Crystal  Functional  Remark  Result
RhCl3 + SiHCl → Rh(SiHCl2)Cl2 (insertion, gas phase)  ωB97X-D3(BJ)  a ground state's spin is unsure  q(Rh) (Hirshfeld, product) 0.35 e; q(Si) (Hirshfeld, product) 0.23 e
the gas-phase oxidative addition Rh(CH2CHCH2)(CO)2 + HF → RhH(CH2CHCH2)F(CO)2  ωB97X-D3(BJ)  the path may end in a higher isomer of the product  q(Rh) (Hirshfeld, product) 0.36 e